hexagonal perovskite barium nickel trioxide by WC => E_form -1.91 eV atom⁻¹